{"formula": "Cu2SnBr6", "sg": "R-3", "case": "sheet, 1 layer", "xc": "DFT-LDA", "E_vac − E_CBM [eV]": 5.56}
{"formula": "K2TlPO4(100)", "sg": "No. 44", "case": "11.3 Å thin film", "xc": "DFT-LDA", "E_vac − E_CBM [eV]": 1.40}